Simulation summary

We ran WC on Pd3Pb [Pm-3m] and found that its density of states within about 0.2 eV of the Fermi level is 0.324 states/eV per atom and its mean Fermi velocity is 2.235 10⁵ m/s. When GaAl2PAs2 [P3m1] is calculated with GGA-PBEsol, the mean electron effective mass is 0.33 electron masses. We ran HSE06@PBE on zinc-blende ZnS [F-43m] (+0.75% uniaxial strain along [111]) and found that its computed smallest direct gap is 3.380 eV. Experiment gives unstrained ZnS (sphalerite, F-43m) a band gap of 3.7 eV (0 K). When CdSe [#194] is calculated with r²SCAN, the density is 6.806 g/cm³, the mean distance to the nearest neighbour is 2.858 Å, the lattice constant a is 4.022 Å, the lattice constant c is 6.667 Å and the shortest distance from Cd to another atom is 2.858 Å. In experiments on CdSe (P63mc), the density is 5.74 g/cm³ (300 K).